Crystal & System & Functional & Remark & Result \\
\hline
alpha-Al2O3 & (F_O–H_i) defect complex, charge +1, spin 1/2, about C1 symmetry, nucleus: Al with 5 O at 1.86 to 1.95 Å, 1 H at 1.93 Å and 1 F at 2.03 Å, 1.93 Å from the atom with the most spin & r²SCAN on HSE06 geometries & this charge is never the stable one & aluminum-27 nuclear quadrupole coupling eQV_zz/h 6.80 MHz; Voronoi atomic spin population ρ 0.006 electrons \\
bare W(110) surface & reaction Et2S2 → C2H5S* + C2H5S* (Et2S2 = diethyl disulfide), lateral cell area 1.13 nm², under 10 Pa of gas & transition-state theory on r²SCAN+rVV10 & this method missed its lab check on sticking probabilities; a lower, reacted state exists; an upper limit; no saddle was found & common logarithm of the net per-site reaction rate in s⁻¹ at 150 °C, competition from other reactions ignored 4.4; common logarithm of the net per-site reaction rate in s⁻¹ at 250 °C, competition from other reactions ignored 4.3; common logarithm of the net per-site reaction rate in s⁻¹ at 350 °C, competition from other reactions ignored 4.3; common logarithm of the net per-site reaction rate in s⁻¹ at 450 °C, competition from other reactions ignored 4.2 \\
Ga2O3 with an amorphous structure & Ga atom (neighbours O at 1.84, 1.89, 1.92 and 2.11 Å; H at 1.71 Å; nearest metal Ga at 2.90 Å; 1.71 Å from the defect) at an O vacancy holding one H (charge 0; as H on metal; the missing O was bonded to 4 Ga; nearest metals Ga at 1.6 Å, Ga at 2.0 Å, Ga at 2.2 Å, Ga at 2.2 Å and Ga at 3.3 Å) & r2SCAN meta-GGA & not checked against measurements; a learned potential made the glass; it may ionize in a larger cell; this method's Ga and In couplings were 30 to 70% too small in two measured radicals; the isotropic part lacks core polarization; this form is never the stable one in HSE06 & isotropic hyperfine parameter for ⁶⁹Ga 487 MHz; ⁶⁹Ga hyperfine tensor principal component with the smallest absolute value 466 MHz; ⁶⁹Ga HFC tensor principal value of intermediate magnitude 467 MHz; largest-magnitude principal value of the ⁶⁹Ga hyperfine tensor 526 MHz \\
oxygen interstitial in the subsurface region of Ru(0001) & O in its lowest-energy position at 2.15–4.3 Å depth, 1.7 atoms nm⁻² & rev-vdW-DF2 & - & O height above the topmost atoms of the clean surface -2.68 angstrom; O–Ru nearest-neighbour distance 1.88 angstrom; atoms-in-molecules (AIM) charge of oxygen -0.91 e \\